Simulation summary

- RhAsTe (space group Pca21): DFT-r2SCAN formation energy -0.55 eV per atom
- orthorhombic Ni13Sc4C4 (space group Cmmm): DFT-r2SCAN formation energy -0.31 eV per atom